Simulation summary

Crystal	Space group	System	Theory	Remark	Result
tetragonal PdFe2B2	P4/mbm	-	revTPSS	doubtful: it includes the strain energy of another functional's geometry	E_f -0.16 eV/atom
orthorhombic BeCsF3	P2_12_12_1	(100) slab, 9.6 Å film	r2SCAN	-	ionization energy 7.29 eV
TiMo6	Fmmm	(100) surface, 7.8 Å film	LDA	doubtful: it includes the strain energy of another functional's geometry	surface energy per unit area 3.61 J m⁻²
C15 Co2Nb	Fd-3m	antimony substituting for niobium, 1 in 8	AM05	-	density of states within about 0.4 eV of the Fermi energy 1.496 states/eV per atom
trigonal ordered ZnSe0.125Te0.875	P3m1	neutral hydrogen in an interstitial position, 48-atom cell	r2SCAN0	doubtful	total spin magnetic moment of the cell 0.000 μB; largest local spin magnetic moment μ_spin 0.033 μB
Sr2ScSbO6	C2/m	Bi substituting for Sb, 1 in 4	optB88-vdW	doubtful: it includes the strain energy of another functional's geometry	substitutional energy 2.91 eV
cubic PdTe2 (palladium ditelluride)	Pa-3	sulfur substituting for tellurium, 1 in 16	PBEsol	-	theoretical energy separation between the highest filled and lowest empty states 0.000 eV
CdHgO2	R-3m	(11-20) surface, 7.0 Å film	LDA	-	electron affinity (EA) 4.51 eV
orthorhombic CoPSe (cobalt phosphoselenide)	Pca2_1	silicon substituting for phosphorus, 1 in 8	HSE06	doubtful: it includes the strain energy of another functional's geometry	substitutional energy 1.66 eV
beta-strontium orthosilicate	-	-	DD-r2SCANH	-	theoretical widest DOS gap near the Fermi level EF 7.969 eV; theoretical energy separation between the highest filled and lowest empty states 7.969 eV
hexagonal RuSc6P2	P-62m	-	MACE-MPA-0 (machine-learned potential)	-	modulus of rigidity (Hill average) 43.54 GPa; E_VRH 113.0 GPa; elastic modulus C11 145.6 GPa; elastic modulus C12 75.14 GPa; elastic modulus C13 69.49 GPa; elastic modulus C33 120.5 GPa
rhombohedral NiO (nickel oxide)	R-3m	lead substituting for nickel, 1 in 14	PBEsol+SOC	-	total spin magnetic moment of the cell 1.99 μB; largest local spin magnetic moment μ_spin 1.290 μB; maximum magnitude of the site-projected orbital moment 0.126 μB
ZnIn3AsSe4	P1	Hf substituting for In (site 2 of 3), 1 in 12	PBEsol0	-	theoretical energy separation between the highest filled and lowest empty states 0.000 eV
trigonal PtRh2	P-3m1	-	SevenNet-l3i5 (machine-learned potential)	-	average volume per atom 14.7 Å3/atom
rhombohedral Al2Co3Mo3	R32	copper substituting for aluminum, 1 in 8	PBEsol	-	substitutional energy 1.01 eV
Tl4PbTe3	I4/mcm	Sb substituting for Te (8-fold site), 1 in 12	r2SCAN	doubtful	substitutional energy 1.40 eV
tetragonal Ga2Y8InMg5	I4mm	far pair	HSE06	doubtful: it includes the strain energy of another functional's geometry	defect pairing energy (negative when pairing is favourable) 0.137 eV
rhombohedral Ir2Sc4Si	R-3m	(0001) slab, 14.6 Å film	r2SCAN	-	surface energy per unit area 1.14 J m⁻²
CuPd3Ba3	-	thin (001)-oriented layer, about 15 Å thick (on the ordered crystal's own axes), with Rh for the outermost Pd	HSE06	-	work function Φ 2.56 eV
orthorhombic SrBaGe3	Cmcm	(001) slab, 10.5 Å film	PBEsol	-	surface energy per unit area 0.58 J m⁻²
hexagonal BaIrO3 (barium iridate)	P6_3mc	(10-10) slab, 19.8 Å film	HSE06	doubtful: it includes the strain energy of another functional's geometry	surface energy per unit area 0.42 J m⁻²
monoclinic Bi2La4AsN2	C2/m	(010) slab, 8.3 Å film	HSE06	-	electron affinity (EA) 2.65 eV
trigonal Ti6Ge2Si	P31m	arsenic substituting for silicon, 1 in 6	HSE06	-	density of states within about 0.4 eV of the Fermi energy 0.419 states/eV per atom
Au2Ca4Sr	-	thin (001)-oriented layer, about 8 Å thick (on the ordered crystal's own axes), with Ba for the outermost Ca	r2SCAN	-	density of states within about 0.2 eV of the Fermi energy 0.794 states/eV per atom